{"formula": "ZnInGaO4", "sg": "R3m", "case": "manganese dopant on an indium site, ordered approximant, 1e20 defects/cc, each with charge +1 and 3 unpaired e⁻, excl. free-carrier scattering, directional avg.", "xc": "HSE06 (partly with r2SCAN force constants) + T-matrix and Boltzmann transport", "remark": "the same calculation in r2SCAN missed its lab check on dopants that give free carriers; the defect's scattering is probably a little low; leaves out scattering by the defect's spin or reorientation; the change in the bonds probably reaches beyond the atoms calculated; the real, disordered material conducts heat much less well", "lattice thermal conductivity at room temperature with a boundary scattering length of 20 nm [W m⁻¹ K⁻¹]": 5.33, "lattice thermal conductivity at room temperature with a boundary scattering length of 100 nm [W m⁻¹ K⁻¹]": 9.33, "lattice thermal conductivity at room temperature with a boundary scattering length of 1000 nm [W m⁻¹ K⁻¹]": 15.6}
{"formula": "ZB InAs", "case": "gadolinium dopant on an indium site, charge-neutral", "xc": "PBEsol (partly with r2SCAN force constants) + T-matrix and Boltzmann transport", "remark": "the same calculation in r2SCAN missed its lab check; the host's gap nearly or wholly closes in this functional", "phonon thermal conductivity at room temperature and a defect density of 1 × 10¹⁷ cm⁻³ [W m⁻¹ K⁻¹]": 20.7, "lattice thermal conductivity at room temperature for a defect concentration of 1 × 10¹⁸ cm⁻³ [W m⁻¹ K⁻¹]": 20.2, "lattice thermal conductivity at room temperature for a defect concentration of 1 × 10¹⁹ cm⁻³ [W m⁻¹ K⁻¹]": 17.1, "phononic thermal conductivity at room temperature with 1 × 10²⁰ defects per cubic centimeter [W m⁻¹ K⁻¹]": 10.5, "lattice thermal conductivity (LTC) with 1 × 10^21 defects/cm^3 at room temperature [W m⁻¹ K⁻¹]": 5.04}
{"formula": "wurtzite ZnO", "case": "nitrogen dopant on an oxygen site, orientation-averaged, defect charge +1, spin moment 2 μB, concentration 1·10²⁰ cm⁻³, neglecting scattering by free electrons and holes", "xc": "PBEsol (partly with r2SCAN force constants) + T-matrix and Boltzmann transport", "remark": "the same calculation in r2SCAN missed its lab check on dopants that give free carriers; the defect's scattering is probably a little low; leaves out scattering by the defect's spin or reorientation; from a small supercell, whose images affect the defect strongly; sensitive to a small gap between the defect's levels", "lattice thermal conductivity at room temperature with a boundary scattering length of 20 nm [W m⁻¹ K⁻¹]": 9.04, "lattice thermal conductivity at room temperature with a boundary scattering length of 100 nm [W m⁻¹ K⁻¹]": 16.4, "lattice thermal conductivity at room temperature with a boundary scattering length of 1000 nm [W m⁻¹ K⁻¹]": 25.5}
{"formula": "cubic diamond (C)", "case": "substitutional tungsten, 1E20 defects/cm3 of charge +2, W relaxes away from the ideal site, phonon scattering by carriers not included", "xc": "HSE06 (partly with r2SCAN force constants) + T-matrix and Boltzmann transport", "remark": "the same calculation in r2SCAN missed its lab check on dopants that give free carriers; from a small supercell, whose images affect the defect strongly", "κL (300 K, defect mass perturbation only) [W m⁻¹ K⁻¹]": 524, "κ_lat at room temperature with the defect modeled as a pure force-constant perturbation [W m⁻¹ K⁻¹]": 853}
{"formula": "β-Si3N4", "sg": "P6_3/m", "case": "potassium dopant on a silicon site, 1E20 defects/cm3 of charge -3, K shifted off its lattice site (interstitial-like, adjacent vacancy), no phonon scattering by carriers, direction-averaged", "xc": "PBEsol (partly with r2SCAN force constants) + T-matrix and Boltzmann transport", "remark": "the same calculation in r2SCAN missed its lab check on dopants that give free carriers; the defect's scattering is probably a little low; this method makes the pure crystal's conductivity far too high; rough, as a distortion around the defect is nearly unstable", "lattice thermal conductivity at room temperature with a boundary scattering length of 20 nm [W m⁻¹ K⁻¹]": 14.2, "lattice thermal conductivity at room temperature with a boundary scattering length of 100 nm [W m⁻¹ K⁻¹]": 25.3, "lattice thermal conductivity at room temperature with a boundary scattering length of 1000 nm [W m⁻¹ K⁻¹]": 42.1}
{"formula": "AlSb", "sg": "F-43m", "case": "manganese dopant on an aluminum site, q = -1, S = 5/2, without phonon–carrier scattering, n_def = 1×10²⁰ cm⁻³", "xc": "r2SCAN + T-matrix and Boltzmann transport", "remark": "this method missed its lab check on dopants that give free carriers; leaves out scattering by the defect's spin or reorientation", "κL (300 K, defect mass perturbation only) [W m⁻¹ K⁻¹]": 54.8}
{"formula": "4H-SiC", "sg": "P63mc", "case": "Nb on Si's site, 4H polytype, quasi-cubic (k) Si site, neutral, 1 unpaired electron, averaged over directions", "xc": "HSE06 (partly with r2SCAN force constants) + T-matrix and Boltzmann transport", "remark": "the same calculation in r2SCAN missed its lab check; leaves out scattering by the defect's spin or reorientation; rough, as its electronic state depends on the k-points; the force constants are rough", "phonon thermal conductivity at room temperature and a defect density of 1 × 10¹⁷ cm⁻³ [W m⁻¹ K⁻¹]": 464, "lattice thermal conductivity at room temperature for a defect concentration of 1 × 10¹⁸ cm⁻³ [W m⁻¹ K⁻¹]": 428, "lattice thermal conductivity at room temperature for a defect concentration of 1 × 10¹⁹ cm⁻³ [W m⁻¹ K⁻¹]": 301, "phononic thermal conductivity at room temperature with 1 × 10²⁰ defects per cubic centimeter [W m⁻¹ K⁻¹]": 129}
{"formula": "B1 MgO", "case": "titanium dopant on a magnesium site, q = +1, 1 unpaired spin, without phonon-carrier scattering", "xc": "PBEsol (partly with r2SCAN force constants) + T-matrix and Boltzmann transport", "remark": "the same calculation in r2SCAN missed its lab check on dopants that give free carriers; the defect's scattering is probably a little low; leaves out scattering by the defect's spin or reorientation; sensitive to a small gap between the defect's levels", "phonon thermal conductivity at room temperature and a defect density of 1 × 10¹⁷ cm⁻³ [W m⁻¹ K⁻¹]": 54.2, "lattice thermal conductivity at room temperature for a defect concentration of 1 × 10¹⁸ cm⁻³ [W m⁻¹ K⁻¹]": 54.2, "lattice thermal conductivity at room temperature for a defect concentration of 1 × 10¹⁹ cm⁻³ [W m⁻¹ K⁻¹]": 53.4, "phononic thermal conductivity at room temperature with 1 × 10²⁰ defects per cubic centimeter [W m⁻¹ K⁻¹]": 47.8, "lattice thermal conductivity (LTC) with 1 × 10^21 defects/cm^3 at room temperature [W m⁻¹ K⁻¹]": 29.9}
{"formula": "zinc-blende GaAs", "case": "interstitial boron, defects of charge -1 at 1 × 10²⁰ cm⁻³, no scattering by free electrons or holes", "xc": "HSE06 (partly with r2SCAN force constants) + T-matrix and Boltzmann transport", "remark": "the same calculation in r2SCAN missed its lab check on dopants that give free carriers; the defect's scattering is probably a little low; from a small supercell, whose images affect the defect strongly", "phonon thermal conductivity at room temperature including only the defect's force-constant perturbation and not its mass [W m⁻¹ K⁻¹]": 16.6}
{"formula": "α-Ga2O3", "case": "interstitial copper, defect charge +1, conc. 1E20 cm-3, w/o free-carrier scattering, directional avg.", "xc": "HSE06 (partly with r2SCAN force constants) + T-matrix and Boltzmann transport", "remark": "the same calculation in r2SCAN missed its lab check on dopants that give free carriers; the defect's scattering is probably a little low; rough, as an atom is too loosely held to be harmonic", "phonon thermal conductivity at room temperature including only the defect's force-constant perturbation and not its mass [W m⁻¹ K⁻¹]": 11.9}
{"formula": "diamond-cubic Ge", "sg": "Fd-3m", "case": "Ta on Ge's site, charge +1, Ta relaxed off the site, like an interstitial beside a vacancy, no free-carrier scattering", "xc": "PBEsol (partly with r2SCAN force constants) + T-matrix and Boltzmann transport", "remark": "the same calculation in r2SCAN missed its lab check on dopants that give free carriers; from a small supercell, whose images affect the defect strongly; the host's gap nearly or wholly closes in this functional; the force constants are rough; sensitive to a small gap between the defect's levels", "phonon thermal conductivity at room temperature and a defect density of 1 × 10¹⁷ cm⁻³ [W m⁻¹ K⁻¹]": 49.7, "lattice thermal conductivity at room temperature for a defect concentration of 1 × 10¹⁸ cm⁻³ [W m⁻¹ K⁻¹]": 48.0, "lattice thermal conductivity at room temperature for a defect concentration of 1 × 10¹⁹ cm⁻³ [W m⁻¹ K⁻¹]": 38.7, "phononic thermal conductivity at room temperature with 1 × 10²⁰ defects per cubic centimeter [W m⁻¹ K⁻¹]": 19.3}
{"formula": "BN", "sg": "F-43m", "case": "zirconium dopant on a boron site, uncharged, spin moment 1 μB per defect, 1e20 defects per cm³", "xc": "PBEsol (partly with r2SCAN force constants) + T-matrix and Boltzmann transport", "remark": "the same calculation in r2SCAN missed its lab check; leaves out scattering by the defect's spin or reorientation; from a small supercell, whose images affect the defect strongly; the force constants are rough; sensitive to a small gap between the defect's levels", "lattice thermal conductivity at room temperature with a boundary scattering length of 20 nm [W m⁻¹ K⁻¹]": 54.4, "lattice thermal conductivity at room temperature with a boundary scattering length of 100 nm [W m⁻¹ K⁻¹]": 124, "lattice thermal conductivity at room temperature with a boundary scattering length of 1000 nm [W m⁻¹ K⁻¹]": 192}
{"formula": "corundum (Al2O3)", "case": "platinum dopant on an aluminum site, defect charge -3, with off-site relaxation of Pt, no phonon scattering by electrons or holes, mean over crystal directions", "xc": "HSE06 (partly with r2SCAN force constants) + T-matrix and Boltzmann transport", "remark": "the same calculation in r2SCAN missed its lab check on dopants that give free carriers; the defect's scattering is probably a little low; may not be converged in the phonon mesh", "phonon thermal conductivity at room temperature and a defect density of 1 × 10¹⁷ cm⁻³ [W m⁻¹ K⁻¹]": 37.3, "lattice thermal conductivity at room temperature for a defect concentration of 1 × 10¹⁸ cm⁻³ [W m⁻¹ K⁻¹]": 36.7, "lattice thermal conductivity at room temperature for a defect concentration of 1 × 10¹⁹ cm⁻³ [W m⁻¹ K⁻¹]": 32.6, "phononic thermal conductivity at room temperature with 1 × 10²⁰ defects per cubic centimeter [W m⁻¹ K⁻¹]": 19.3}
{"formula": "wurtzite GaN", "sg": "P63mc", "case": "Pb on Ga's site, charge -1, no free-carrier scattering, averaged over directions", "xc": "PBEsol (partly with r2SCAN force constants) + T-matrix and Boltzmann transport", "remark": "the same calculation in r2SCAN missed its lab check on dopants that give free carriers; the defect's scattering is probably a little low", "phonon thermal conductivity at room temperature and a defect density of 1 × 10¹⁷ cm⁻³ [W m⁻¹ K⁻¹]": 222, "lattice thermal conductivity at room temperature for a defect concentration of 1 × 10¹⁸ cm⁻³ [W m⁻¹ K⁻¹]": 208, "lattice thermal conductivity at room temperature for a defect concentration of 1 × 10¹⁹ cm⁻³ [W m⁻¹ K⁻¹]": 161, "phononic thermal conductivity at room temperature with 1 × 10²⁰ defects per cubic centimeter [W m⁻¹ K⁻¹]": 72.0}
{"formula": "zinc-blende GeSi", "sg": "F-43m", "case": "Ir on Ge's site, ordered model, neutral, 1 unpaired electron", "xc": "HSE06 (partly with r2SCAN force constants) + T-matrix and Boltzmann transport", "remark": "the same calculation in r2SCAN missed its lab check; leaves out scattering by the defect's spin or reorientation; rough, as it's largely extrapolated to long waves; from a small supercell, whose images affect the defect strongly; the real, disordered material conducts heat much less well", "lattice thermal conductivity (LTC) with 1 × 10^21 defects/cm^3 at room temperature [W m⁻¹ K⁻¹]": 8.39}
{"formula": "bixbyite In2O3", "sg": "Ia-3", "case": "interstitial C, charge +4, no free-carrier scattering", "xc": "HSE06 (partly with r2SCAN force constants) + T-matrix and Boltzmann transport", "remark": "the same calculation in r2SCAN missed its lab check on dopants that give free carriers; the defect's scattering is probably a little low", "phonon thermal conductivity at room temperature and a defect density of 1 × 10¹⁷ cm⁻³ [W m⁻¹ K⁻¹]": 12.7, "lattice thermal conductivity at room temperature for a defect concentration of 1 × 10¹⁸ cm⁻³ [W m⁻¹ K⁻¹]": 12.6, "lattice thermal conductivity at room temperature for a defect concentration of 1 × 10¹⁹ cm⁻³ [W m⁻¹ K⁻¹]": 11.8, "phononic thermal conductivity at room temperature with 1 × 10²⁰ defects per cubic centimeter [W m⁻¹ K⁻¹]": 8.20}
{"formula": "zinc-blende BP", "sg": "F-43m", "case": "F on P's site, charge -1, 1 unpaired electron, F relaxed off the site, no free-carrier scattering, 1e20 defects/cm³", "xc": "HSE06 (partly with r2SCAN force constants) + T-matrix and Boltzmann transport", "remark": "the same calculation in r2SCAN missed its lab check on dopants that give free carriers; leaves out scattering by the defect's spin or reorientation; from a small supercell, whose images affect the defect strongly", "lattice thermal conductivity at room temperature with a boundary scattering length of 20 nm [W m⁻¹ K⁻¹]": 25.1, "lattice thermal conductivity at room temperature with a boundary scattering length of 100 nm [W m⁻¹ K⁻¹]": 50.7, "lattice thermal conductivity at room temperature with a boundary scattering length of 1000 nm [W m⁻¹ K⁻¹]": 85.2}
{"formula": "wurtzite InN", "sg": "P63mc", "case": "Mo on In's site, charge +3, no free-carrier scattering, 1e20 defects/cm³", "xc": "r2SCAN + T-matrix and Boltzmann transport", "remark": "this method missed its lab check on dopants that give free carriers; the defect's scattering is probably a little low; the change in the bonds probably reaches beyond the atoms calculated", "in-plane (⊥ c) lattice thermal conductivity at room temperature [W m⁻¹ K⁻¹]": 52.4, "κL ∥ c at room temperature [W m⁻¹ K⁻¹]": 53.7}
{"formula": "wurtzite AlN", "case": "palladium dopant on an aluminum site, direction-averaged, defect charge -3, carrier-phonon scattering not included", "xc": "r2SCAN + T-matrix and Boltzmann transport", "remark": "this method missed its lab check on dopants that give free carriers; the defect's scattering is probably a little low", "phonon thermal conductivity at room temperature and a defect density of 1 × 10¹⁷ cm⁻³ [W m⁻¹ K⁻¹]": 342, "lattice thermal conductivity at room temperature for a defect concentration of 1 × 10¹⁸ cm⁻³ [W m⁻¹ K⁻¹]": 325, "lattice thermal conductivity at room temperature for a defect concentration of 1 × 10¹⁹ cm⁻³ [W m⁻¹ K⁻¹]": 241, "phononic thermal conductivity at room temperature with 1 × 10²⁰ defects per cubic centimeter [W m⁻¹ K⁻¹]": 91.9, "lattice thermal conductivity (LTC) with 1 × 10^21 defects/cm^3 at room temperature [W m⁻¹ K⁻¹]": 24.2}
{"formula": "zinc-blende BAs", "case": "molybdenum dopant on a boron site, uncharged, spin magnetic moment 1 μB", "xc": "r2SCAN + T-matrix and Boltzmann transport", "remark": "this method missed its lab check; leaves out scattering by the defect's spin or reorientation; rough, as its electronic state depends on the k-points", "phonon thermal conductivity at room temperature and a defect density of 1 × 10¹⁷ cm⁻³ [W m⁻¹ K⁻¹]": 1410, "lattice thermal conductivity at room temperature for a defect concentration of 1 × 10¹⁸ cm⁻³ [W m⁻¹ K⁻¹]": 1150, "lattice thermal conductivity at room temperature for a defect concentration of 1 × 10¹⁹ cm⁻³ [W m⁻¹ K⁻¹]": 479, "phononic thermal conductivity at room temperature with 1 × 10²⁰ defects per cubic centimeter [W m⁻¹ K⁻¹]": 122, "lattice thermal conductivity (LTC) with 1 × 10^21 defects/cm^3 at room temperature [W m⁻¹ K⁻¹]": 37.8}
{"formula": "monoclinic HfO2", "sg": "P2_1/c", "case": "gold dopant on a hafnium site, 1E20 defects/cm3 of charge -3, Au shifted off its lattice site (interstitial-like, adjacent vacancy), no phonon scattering by carriers, direction-averaged", "xc": "r2SCAN + T-matrix and Boltzmann transport", "remark": "this method missed its lab check on dopants that give free carriers; the defect's scattering is probably a little low; the host's anharmonic force constants fit less well than usual", "κ_lat at room temperature with the defect modeled as a pure force-constant perturbation [W m⁻¹ K⁻¹]": 8.17}
{"formula": "zinc-blende ZnSe", "sg": "F-43m", "case": "phosphorus dopant on a selenium site, defects of charge -1 at 1 × 10²⁰ cm⁻³, no scattering by free electrons or holes", "xc": "HSE06 (partly with r2SCAN force constants) + T-matrix and Boltzmann transport", "remark": "the same calculation in r2SCAN missed its lab check on dopants that give free carriers", "κL (300 K, defect mass perturbation only) [W m⁻¹ K⁻¹]": 16.6}
{"formula": "cubic GaSb", "case": "interstitial magnesium, defects of charge +2 at 1 × 10²⁰ cm⁻³, no scattering by free electrons or holes", "xc": "r2SCAN + T-matrix and Boltzmann transport", "remark": "this method missed its lab check on dopants that give free carriers; the defect's scattering is probably a little low", "phonon thermal conductivity at room temperature including only the defect's force-constant perturbation and not its mass [W m⁻¹ K⁻¹]": 29.4}
{"formula": "c-Si", "case": "substitutional tellurium, charge-neutral", "xc": "PBEsol (partly with r2SCAN force constants) + T-matrix and Boltzmann transport", "remark": "the same calculation in r2SCAN missed its lab check; rough, as it's largely extrapolated to long waves; rough, as its electronic state depends on the k-points; sensitive to a small gap between the defect's levels", "lattice thermal conductivity (LTC) with 1 × 10^21 defects/cm^3 at room temperature [W m⁻¹ K⁻¹]": 16.1}